compound; system; functional; remark; 298 K enthalpy referenced to the isolated reactants [kJ mol⁻¹]
entrance-channel complex of the gas-phase BCl3 + CH3CH(CH3)OH → BCl2OCH(CH3)2 + HCl protolysis; multiplicity: singlet; ωB97M-V//ωB97X-D3(BJ); not checked against measurements; -60.9
precursor complex in the gas-phase ligand metathesis of MoBr4 with SiH2Cl2 giving MoBr3Cl and SiH2BrCl; 2S+1 = 3; PW6B95-D3(BJ)//ωB97X-D3(BJ); not checked against measurements; -12.6
the reactant complex of the gas-phase ligand exchange NbI5 + AlCl3 → NbClI4 + AlCl2I; singlet; PBE0-D3(BJ)//ωB97X-D3(BJ); not checked against measurements; -68.1
intermediate of the gas-phase silylation Ir(acac)(CO)2 + Si2H6 → Ir(SiH3)(CO)2 + SiH3OC(CH3)(CHC(CH3)(O)); "singlet, whose only reacting bonds are the old Ir-O and the new Ir-Si; acac: acetylacetonate"; PBE0-D3(BJ)//ωB97X-D3(BJ); not checked against measurements; -61.7
reactant adduct of the vapor-phase abstraction step AlH(CH3)2 + Cl → AlH(CH2)(CH3) + HCl; 2S+1 = 2; r2SCAN-D4//ωB97X-D3(BJ); not checked against measurements; -218.1
product complex in the Al(SiCl3)(CH3)2 + SiHCl3 silylation channel of the gas-phase AlH(CH3)2 + Si2Cl6 reaction; multiplicity: singlet; PW6B95-D3(BJ)//ωB97X-D3(BJ); not checked against measurements; -61.9
product-side complex along the gas-phase abstraction path from InF3 + CH3 to InF2 + CH3F; 2S+1 = 2; PW6B95-D3(BJ)//ωB97X-D3(BJ); not checked against measurements; -90.7
reactant complex of the gas-phase reaction Ru(dmbd)(CO)2 + SiH3NHSiH3 → RuH(N(SiH3)2)(dmbd)(CO)2; "singlet; second reactant: a molecular model of an imide bridge; surface modeled: silicon nitride; dmbd: 2,3-dimethylbutadiene"; ωB97M-V//ωB97X-D3(BJ); not checked against measurements; -116.7
reactant adduct of the vapor-phase abstraction step RhCl(PF3)2 + H → Rh(PF3)2 + HCl; 2S+1 = 2; PW6B95-D3(BJ)//ωB97X-D3(BJ); not checked against measurements; -173.1
product adduct in the gas-phase ligand-exchange reaction of RhCl(PF3)2 with AlH3 to give RhH(PF3)2 and AlH2Cl; multiplicity: singlet; PBE0-D3(BJ)//ωB97X-D3(BJ); not checked against measurements; -286.9
pre-reaction complex of the gas-phase oxidative addition W(CO)5 + CH3CH2I → W(C2H5)I(CO)5; multiplicity: singlet; r2SCAN-D4//ωB97X-D3(BJ); not checked against measurements; -101.9
reactant complex of the gas-phase protolysis WH2Cp2 + CH3OH → WH(CH3O)Cp2 + H2; multiplicity: singlet; r2SCAN-D4//ωB97X-D3(BJ); not checked against measurements; -29.6
reactant complex of the gas-phase ligand exchange SiH3N(CH3)2 + Al(C2H5)3 → SiH2(CH2CH3)(N(CH3)2) + AlH(C2H5)2; multiplicity: singlet; ωB97M-V//ωB97X-D3(BJ); not checked against measurements; -93.7
precursor complex in the gas-phase ligand metathesis of SiBr4 with AlCl3 giving SiBr3Cl and AlBrCl2; multiplicity: singlet; PBE0-D3(BJ)//ωB97X-D3(BJ); not checked against measurements; -37.5
precursor complex in the gas-phase ligand metathesis of AlCl3 with SiH(CH3)3 giving AlHCl2 and SiCl(CH3)3; multiplicity: singlet; ωB97M-V//ωB97X-D3(BJ); not checked against measurements; -58.1
reactant-side complex (MoOF4 + HOSiH2OSiH2OH → MoO(OSiH2OSiH2OH)F3 + HF, gas phase); "singlet; second reactant: a molecular model of a pair of neighbouring silanols; surface modeled: silica"; PBE0-D3(BJ)//ωB97X-D3(BJ); not checked against measurements; -72.0
reactant complex of the gas-phase ligand exchange SiH3N(CH3)2 + Al(CH3)3 → SiH2(CH3)(N(CH3)2) + AlH(CH3)2; multiplicity: singlet; r2SCAN-D4//ωB97X-D3(BJ); not checked against measurements; -93.1
the reactant complex of the gas-phase insertion MoO2I2 + SiF2 → MoO2(SiF2I)I; singlet; PBE0-D3(BJ)//ωB97X-D3(BJ); not checked against measurements; -32.3
reactant adduct of the vapor-phase abstraction step TiCl4 + H → TiCl3 + HCl; 2S+1 = 2; ωB97M-V//ωB97X-D3(BJ); not checked against measurements; 1.4
reactant complex of the gas-phase ligand exchange Rh(Me-amd)(CO)2 + BH3 → RhH(CO)2 + BH2N(C(CH3)(NCH3))(CH3); "singlet; Me-amd: N,N'-dimethylacetamidinate"; PW6B95-D3(BJ)//ωB97X-D3(BJ); not checked against measurements; -115.3
prereaction adduct in the vapor-phase silylation InCl3 + SiHCl3 → In(SiCl3)Cl2 + HCl; multiplicity: singlet; ωB97M-V//ωB97X-D3(BJ); not checked against measurements; -31.5
product-side complex along the gas-phase abstraction path from VCl4 + SiH3 to VCl3 + SiH3Cl; 2S+1 = 3; PW6B95-D3(BJ)//ωB97X-D3(BJ); not checked against measurements; -243.1
entrance-channel complex of the gas-phase MoOCl4 + H2O2 → MoO(OOH)Cl3 + HCl protolysis; multiplicity: singlet; PBE0-D3(BJ)//ωB97X-D3(BJ); not checked against measurements; -49.1
product adduct in the gas-phase ligand-exchange reaction of Zn(CH3)2 with AlH3 to give ZnH(CH3) and AlH2(CH3); multiplicity: singlet; PBE0-D3(BJ)//ωB97X-D3(BJ); not checked against measurements; -122.6
reactant complex of the gas-phase reaction Al(CH3CH(CH3)O)(CH3)2 + Si(O)(OSiH3)3 → Al(CH3CH(CH3)O)(CH2)(CH3) + Si(OH)(OSiH3)3; "doublet; second reactant: a molecular model of a non-bridging oxygen, which is an Si-O radical; surface modeled: silica"; r2SCAN-D4//ωB97X-D3(BJ); not checked against measurements; -288.8
product complex of the gas-phase reaction CoCp2 + SiH(NH2)3 → CoHCp + Si(NH2)3(cyclo[CHCHCHCHCH]); "doublet; second reactant: a molecular model of a hydride on nitride; surface modeled: silicon nitride"; PBE0-D3(BJ)//ωB97X-D3(BJ); not checked against measurements; 48.3
reactant complex of the gas-phase reaction MoH2Cp2 + Si(OH)(NH2)3 → MoH2(OSi(NH2)3)Cp + CpH; "singlet; second reactant: a molecular model of a silanol on nitride; surface modeled: silicon nitride"; ωB97M-V//ωB97X-D3(BJ); not checked against measurements; -36.9
the product complex of the gas-phase protolysis Ru(EtCp)(dmpd) + CH3OH → Ru(CH3O)(EtCp) + Hdmpd; "singlet; Hdmpd: 2,4-dimethyl-1,3-pentadiene, dmpd: 2,4-dimethylpentadienyl"; PW6B95-D3(BJ)//ωB97X-D3(BJ); not checked against measurements; 40.9
reactant complex of the gas-phase ligand exchange Rh(CH2CHCHCH2)Cp + Al(CH3)3 → Rh(CH2CHCHCH2)(CH3) + Al(CH3)2Cp; multiplicity: singlet; ωB97M-V//ωB97X-D3(BJ); not checked against measurements; -44.7
gas-phase complex formed between Al(CH3)3 and Si(OH)(NH2)3 before they react to yield Al(OSi(NH2)3)(CH3)2 and CH4; "singlet; second reactant: a molecular model of a silanol on nitride; surface modeled: silicon nitride"; ωB97M-V//ωB97X-D3(BJ); not checked against measurements; -107.5
the reactant complex of the gas-phase abstraction Cu(acac)2 + OH → Cu(CH3C(O)CHC(CH2)O)(acac) + H2O; "triplet; acac: acetylacetonate"; ωB97M-V//ωB97X-D3(BJ); not checked against measurements; -55.2
intermediate in the gas-phase ligand-exchange reaction WOF4 + AlCl3 → WOClF3 + AlCl2F; singlet spin state, old bonds retained alongside the new; PW6B95-D3(BJ)//ωB97X-D3(BJ); not checked against measurements; -106.1